DFT results

When a Zn atom (neighbours O at 1.90, 2.04, 2.08, 2.12 and 2.19 Å; nearest metal Ga at 2.73 Å) in amorphous mixed oxide of indium, gallium and zinc in the atomic proportions 1:1:2 (pristine, quenched model 4) is calculated with r²SCAN ΔSCF (remark: not checked against measurements; a learned potential made the glass), the zinc 2p core-level binding energy minus its mean value in the film without defects is -0.14 eV.

When a Zn atom (bonded to 4 O at 1.93 to 2.19 Å; 0.1 Å into the amorphous HfO2 from the interface) in a stack of non-crystalline HfO2 layer over a non-crystalline InGaZnO4 underlayer is calculated with PBEsol ΔSCF on HSE06 geometries (remark: atoms' shifts narrowly missed their lab check; one small model of the interface; the band offset between the layers probably has the wrong sign), the Zn 2p chemical shift from the average binding energy in the bulk-like region of the amorphous InGaZnO4 is -0.58 eV, the Zn 2p binding-energy shift in the initial-state approximation, referenced to the mean line inside the amorphous InGaZnO4 layer is -0.54 eV and the core-hole screening contribution to the Zn 2p shift with respect to the average line in the interior of the amorphous InGaZnO4 is -0.04 eV.

We ran LAK ΔSCF on r²SCAN geometries on a Zn atom (neighbours O at 1.95, 1.95, 1.98 and 2.02 Å; nearest metal In at 2.97 Å; 3.88 Å from the defect) at interstitial H (charge +1; as a hydroxyl; nearest metals Zn at 2.3 Å, Zn at 2.6 Å, Zn at 2.6 Å, Zn at 2.7 Å and Ga at 2.8 Å) in a-InGaZnO4 (remark: not checked against measurements; a learned potential made the glass; without the cell's charged background, about 0.2 eV higher per unit of positive charge) and found that its zinc 2p core-level binding energy minus its mean value in the film without defects is 0.18 eV.

When Li on Zn's site next to interstitial H in wurtzite ZnO (P63mc) (charge 0, atom: Zn with 4 O at 1.96 to 2.00 Å and 1 Li at 2.61 Å, 2.6 Å from the defect) is calculated with r²SCAN ΔSCF (remark: such values missed their lab check, which had only other elements), the Zn 2p BE shift vs. pristine crystal is -0.02 eV, the initial-state contribution to the Zn 2p core-level shift relative to the perfect crystal is 0.01 eV and the core-hole screening component of the zinc 2p XPS chemical shift vs. the defect-free crystal is -0.03 eV.